As2 Cd1 Te5 Tl2 (R3m) by r²SCANh => theoretical Eg (direct) 1.03 eV, ρ 6.84 g cm⁻³
Sc2RuIr (Fm-3m) by r2SCAN => net magnetization 0.00 μ_B/atom
Cl4 K3 Tl1 (Pm-3m) by an optimally tuned hybrid (PBE-based, with a spin-orbit correction) => theoretical band gap indirectness (E_dir − Eg) from the optimally tuned hybrid 0.00 eV
H2 In1 Rh2 (I4/mmm) by r2SCAN => theoretical band-gap energy 0.00 eV
SrVO3F (Pnma) by r2SCAN => heat of formation -3.18 eV atom⁻¹
Pb2DyTaO6 (C2/c) by HSE06 (remark: 4f levels left out) => theoretical band-gap energy 3.71 eV
Pr2Ta2O7Cl2 (C2/m) by r2SCAN => high-frequency relative permittivity 4.53, frequency of the lowest-lying optical mode 61 1/cm, top of the phonon spectrum at Γ with the LO–TO correction applied 902 1/cm, refractive index for light polarised along the slowest principal axis 2.17, maximum principal value of the tantalum Born effective charge tensor 8.03 e
Bi4I3Br (Cm) by r²SCAN+rVV10 => theoretical band-gap energy 0.90 eV